Computed values

TiHf3O8 (Cmmm) by DFT (LDA) -> E_form -3.8 eV/atom
GaAlNP (P3m1) by DFT-PBEsol -> E_form -0.5 eV/atom
Re4S2SeTe5 (Pm) by r2SCAN+rVV10 -> density of electronic states g(E) within roughly 0.4 eV on either side of the Fermi level 0.278 states/eV per atom
MoReS4, sheet by DFT-PBE -> work function 4.5 eV
In3GaP3As (Imm2), Imm2 order with 42% unlike pairs by DFT-PBE -> density 4.691 g/cm³, average nearest-neighbour interatomic distance 2.503 angstrom, unit-cell parameter a 8.339 angstrom, lattice parameter b 8.355 angstrom, c 11.83 angstrom
NbSnS3Se (P3m1) by PBE+D3(BJ) -> E_form -0.7 eV/atom
MoZrS4 (P-6m2) by DFT (LDA) -> atomic volume 19 Å³ per atom
Ti2SiGe3 (C2), +0.5% strain applied along the [001] axis by DFT-PBEsol -> density of electronic states g(E) within roughly 0.2 eV on either side of the Fermi level 0.370 states/eV per atom